Simulation summary

Task: estimate the r²SCAN+rVV10 result for C8H12O3 in P-1.
Answer: effective mass mn* for electrons 12° away from [011] 17 mₑ and effective mass mn* for electrons 11° away from [1−11] 28 mₑ

Task: estimate the r²SCAN result for Au7 Mn3 in C2/m.
Answer: abs(m_spin) on Mn (SOC) 4.29 μ_B

Task: estimate the r²SCAN shifted to the HSE06 gap result for O7 Sc2 Ti2 in C2/m.
Answer: refractive index n for 589 nm light polarised at 27° to the c axis 2.00, RI at 589 nm (along b) 2.03 and index of refraction at 589 nm along a principal axis tilted 16° from a 2.08

Task: estimate the r²SCAN result for Ni14CuAs in Amm2.
Answer: shortest Ni–As bond length 2.45 Å, dNN(Ni–Ni) 2.46 Å and shortest Ni–Cu bond length 2.47 Å

Task: estimate the r²SCAN result for Ge1 Sc1 Te1 in P4/nmm.
Answer: Sc 3d contribution to N(EF) in states per eV per Sc atom 0.57, Ge 4s contribution to N(EF) in states per eV per Ge atom 0.043, Ge 4p contribution to N(EF) in states per eV per Ge atom 0.47, Te 5s contribution to N(EF) in states per eV per Te atom 0.008 and Te 5p contribution to N(EF) in states per eV per Te atom 0.30

Q: What does HSE give for ZrNb3(PO4)6 in R3?
A: The calculated bandgap energy is 0.93 eV.

Task: estimate the r²SCAN result for Al1 La1 Mg1 Ni1 in Amm2.
Answer: single-crystal elastic constant C11 101 GPa, single-crystal elastic constant C12 53.4 GPa, single-crystal elastic constant C13 43.0 GPa, single-crystal elastic constant C22 122 GPa, single-crystal elastic constant C23 47.5 GPa and single-crystal elastic constant C33 88.3 GPa

Q: What does r²SCAN give for B2 Fe1 Rh2 Ru3 Ti2 in P2/m?
A: The μ_0M_s is 0.031 T and the electron spin polarisation at εF is 6 %.
Experimentally, B2 Fe1 Rh2 Ru3 Ti2 (P4/mbm) has a saturation moment per atom of 0.17 μB (5 K, at 7 T).